Calculated properties

r²SCAN predicts that monoclinic NiPd2Cu2 (space group C2/m) has an average Bader charge of Ni of 0.23 e, an average Bader charge of Pd of -0.29 e and an average Bader charge of Cu of 0.18 e.
r²SCAN gives Au8Al3 (space group R-3c) an average Bader charge of Au of -0.72 e and an average Bader charge of Al of 1.93 e.
r²SCAN predicts that monoclinic Cu2Ge2AsP3 (space group C2) has an average Bader charge of Cu of 0.28 e, an average Bader charge of Ge of 0.63 e, an average Bader charge of As of -0.30 e and an average Bader charge of P of -0.51 e.
r²SCAN+rVV10 gives monoclinic Ni(IO3)2·4H2O (space group P2_1/c) an average Bader charge of Ni of 1.39 e, an average Bader charge of H of 0.64 e, an average Bader charge of I of 2.68 e and an average Bader charge of O of -1.19 e.